{"compound": "R3m InGaZnO₄ with 11.1% of the Zn atoms replaced by Re (1.4×10²¹ cm⁻³)", "system": "structure with Ga and Zn occupying different layers, periodically repeated neutral dopant, undoped r2SCAN lattice parameters, site symmetry 1, scalar-relativistic", "method": "LAK on r2SCAN geometries", "remark": "the same calculation in HSE06 missed its lab check; another form is close in energy, and other methods may prefer it", "calculated ΔEg (undoped host, same electron density, jellium background) [eV]": 0.017, "shift of the absorption edge to higher energy in the dopant-free host with the same number of extra electrons in jellium [eV]": 1.343, "optical mass m_opt with the donors replaced by host atoms and jellium at the same free-electron count [m₀]": 0.465, "Drude plasma frequency of the pristine host with the same electron concentration and a uniform compensating background [eV]": 2.01}
{"compound": "adsorbate-free GaN(10-10)", "system": "reaction N2H4(g) → NH2* + NH2* (dissociative adsorption; NH2 goes to the Ga atom and NH2 to the N atom) at two top atoms that face each other across a trough (bare Ga and bare N), lateral cell area of 1.32 nm²", "method": "ωB97M-V//r2SCAN+rVV10", "remark": "r2SCAN+rVV10 missed its lab check on barriers", "transition-state energy relative to the adsorbed state [eV]": 2.97, "transition-state energy relative to the separated reactants [eV]": 0.86, "activation energy for the back reaction [eV]": 2.50}
{"compound": "clean Mo(110)", "system": "C atom (bonded to 3 H and O; one of 3 alike) of intact adsorbed SiPh(OMe)3, at a coverage of 0.65/nm²", "method": "r2SCAN on r2SCAN+rVV10 geometries", "ground-state QTAIM charge of C [e]": 0.39, "Bader charge of C with the core hole (hole charge included) [e]": -0.67, "ΔN_Bader of the adsorbate (core-hole state minus ground state, overestimates charge transfer)": 0.55, "range of initial-state C 1s core-level shifts among like atoms (max − min) [eV]": 0.12}
{"compound": "hexagonal Zr₄Al₃", "space_group": "P6/mmm", "system": "site-exchange disorder, degree of long-range order η = 0.01, 1 for perfect order, 0 for a random alloy", "method": "PBEsol", "remark": "the lattice partly rebuilt itself on relaxing; a cell changed shape, which a film might not allow", "D_calc [g/cm3]": 5.32, "volume change relative to the perfect crystal with the same number of lattice sites (uncertainty at least 0.5 percentage points) [%]": 3.3}
{"compound": "otherwise adsorbate-free Si(001)-(2×1)", "system": "reaction CH3* + H* → CH4(g) (recombinative desorption) at facing atoms of two dimer rows (Si-CH3 and Ge-H), lateral cell size 2.36 nm²", "method": "RPBE//r2SCAN+rVV10", "remark": "not checked against measurements; a bare dimer is flat rather than buckled in some state; a structure isn't fully relaxed; includes a rearrangement after desorption", "gaseous product desorption energy [eV]": -0.94}
{"compound": "gaseous RuBr2", "system": "name: ruthenium dibromide", "method": "G0W0@ωB97X-D3(BJ)//ωB97X-D3(BJ)", "remark": "not checked against measurements", "electron binding energy of occupied level 1, numbered downward from the highest with degenerate levels taken together [eV]": 9.9, "electron binding energy of occupied level 2, numbered downward from the highest with degenerate levels taken together [eV]": 10.0, "electron binding energy of occupied level 3, numbered downward from the highest with degenerate levels taken together [eV]": 10.3, "electron binding energy of occupied level 4, numbered downward from the highest with degenerate levels taken together [eV]": 10.6, "electron binding energy of occupied level 5, numbered downward from the highest with degenerate levels taken together [eV]": 11.2, "electron binding energy of occupied level 6, numbered downward from the highest with degenerate levels taken together [eV]": 11.2}
{"compound": "amorphous ternary oxide containing gallium and zinc in a mole ratio of 2 to 1", "system": "O atom (bonded to 2 Ga and 1 Zn; 3.03 Å from the defect) at an O vacancy (charge 0; the missing O was bonded to 2 Ga and 1 Zn; nearest metals Ga at 1.5 Å, Ga at 1.5 Å, Zn at 2.3 Å, Ga at 2.9 Å and Ga at 3.3 Å)", "method": "LAK on r2SCAN geometries", "remark": "such values missed their lab check; a learned potential made the glass; the sign means little, as η is near 1", "¹⁷O quadrupolar coupling constant C_Q [MHz]": -4.34}
{"compound": "pristine β-Si₃N₄(0001)", "system": "N atom (in C8H21N2Si; bonded to 2 C and Si) of reacted SiH2(NEt2)2 (split into C8H21N2Si (on N and Si) and H (on Si)), at a coverage of 0.67/nm²", "method": "PBEsol ΔSCF on r2SCAN+rVV10 geometries", "remark": "its lab check passed, but had no case like this; the surface is metastable, as it has a lower form; other products may be lower", "N 1s core ionization energy (relative to the vacuum level of the surface with no adsorbate, calibrated using one experimental peak) [eV]": 404.71, "EB(N 1s) − EB(substrate N 1s) [eV]": 1.90}
{"compound": "clean, distorted cubic TaN(100) surface", "system": "N atom (bonded to 3 H, and to Ta of the surface) of intact adsorbed NH3, at a coverage of 0.65/nm²", "method": "r2SCAN ΔSCF on r2SCAN+rVV10 geometries", "remark": "not checked against measurements; the thin slab distorts; the surface is metastable, as it has a lower form; the slab is probably too thin, so it may be 0.4 eV off", "XPS chemical shift of N 1s vs. N bonded to 3 H in NH₃(g) (adsorbate-free surface work function added) [eV]": -1.12, "N 1s binding-energy shift excluding final-state relaxation, with the pre-adsorption surface work function added (reference: N bonded to 3 H in gas-phase NH₃) [eV]": 2.32, "final-state (FS) term of the N 1s CLS (ref. N bound to 3 H in NH₃ gas, adsorbate-free surface WF added) [eV]": -3.44}
{"compound": "gas-phase conversion of BHBr₂ to BH₂Br via protonolysis by H₂ with release of HBr", "method": "ωB97X-D3(BJ)", "bond length r(B–Br) (reactant 1, reacting bond) [Å]": 1.89, "B–Br Mayer bond order in the first reactant (reacting bond)": 1.34, "atomic charge of B in the first reactant from Hirshfeld population analysis [e]": 0.12, "reactive hydrogen–hydrogen bond length in the second reactant [Å]": 0.76, "H-H Mayer bond order (reacting bond, second reactant)": 1.00}
{"compound": "TiSi₂O₆ in non-crystalline form", "system": "one CH4 molecule, lowest-energy site in one cell, centered 3.24 Å from the nearest atom of the pristine glass, shortest contact H–O 2.45 Å", "method": "r2SCAN+rVV10", "remark": "not checked against measurements; a learned potential made the glass", "solution energy (relative to the free gas, negative if bound) [eV]": -0.34, "ZPE correction to E_sol [eV]": 0.04}
{"compound": "cubic Ru", "space_group": "Fm-3m", "system": "shear plane (111), shear direction [-1-12], remaining stresses zero", "method": "r2SCAN", "remark": "not checked against measurements; approximate; only a few wavevectors were tested", "true stress at the onset of the first instability (soft phonon mode) [GPa]": 17.4, "γ_eng at first instability [%]": 10.4}